Simulation summary

* clean (110) surface of tungsten, surface W atom (bonded to 10 W, and to C of the adsorbate; level with the adsorbate-free surface's top heavy atom) beside the adsorbed product of the step GaMe3 → GaMe2* + Me*, surface concentration Γ = 0.88 nm⁻²: r2SCAN+rVV10 (remark: the product may have lower forms) min. W-W bond distance 2.68 Å, max. W-W bond distance 3.16 Å, W–C bond length to the adsorbate 2.27 Å